Calculated properties

formula	symmetry	functional	shear modulus [GPa]	Young's modulus [GPa]	Poisson ratio	density [g/cm³]	hydrostatic bulk modulus [GPa]	universal anisotropy index
MnCuP2S6	C2, No. 5	r2SCAN+rVV10	17.9	45.5	0.27	3.14	26.2	4.2